First-principles data

DFT (r2SCAN) run on Ir2La2Si in #15, Al(i) finished: change of the cell's net moment with one Al atom added = 0.00 μB
DFT (r2SCAN) run on Hf5Si4 in P41212, interstitial Al finished: change of the cell's net moment with one Al atom added = 0.00 μB
DFT (r2SCAN) run on TaScN2 in #194, Al(i) finished: change of the cell's net moment with one Al atom added = 0.00 μB
DFT (r2SCAN) run on GaZr3C in #63, Al(i) finished: change of the cell's net moment with one Al atom added = 0.00 μB
DFT (r2SCAN) run on CoFe7 in #229, Al(i) finished: change of the cell's net moment with one Al atom added = 0.13 μB
DFT (r2SCAN) run on Ni7CoSi8 in #2, Al(i) finished: change of the cell's net moment with one Al atom added = 0.00 μB
DFT (r2SCAN) run on Ga4Zn7Y3 in #12, Al(i) finished: change of the cell's net moment with one Al atom added = 0.00 μB